crystal & functional & remark & activation energy relative to the separately adsorbed reactants [eV] \\
\hline
cyclo[C(CH)CCCHCH(O)]_ad + O_ad → cyclo[C(CH)CCCCH(O)]_ad + OH_ad on the (100) surface of Ir & rev-vdW-DF2 & this method missed its lab check & 1.46 \\
step RuH* + H* → Ru* + H2* on the Al/Ru-terminated RuAl(110) surface & r²SCAN+rVV10//rev-vdW-DF2 & the same calculation in rev-vdW-DF2 missed its lab check; the path's real top is probably higher; only an estimate, as no saddle converged; the slab's lower magnetic state isn't used & 1.01 \\